Calculated properties

Q: What does PBEsol on HSE06 geometries give for a defect pair of a F dopant on a C site and a vanadium dopant on a Si site in 4H-silicon carbide (P6_3mc) (4H polytype, charge +3, spin 1/2, on the quasi-cubic site of C and the quasi-cubic site of Si, about C1 symmetry, nucleus: Si with 4 C at 1.86 to 1.90 Å, 3.23 Å from the atom with the most spin)?
A: The N↑ − N↓ in the atom's Voronoi cell is 0.008 electrons.

Q: What does r²SCAN on HSE06 geometries give for a W dopant on a Hf site in polar orthorhombic hafnium oxide (Pca2_1) (charge +1, spin 1/2, about C1 symmetry, nucleus: Hf with 7 O at 2.03 to 2.26 Å, 3.48 Å from the atom with the most spin) (remark: the electron may be partly the host's own)?
A: The N↑ − N↓ in the atom's Voronoi cell is 0.003 electrons.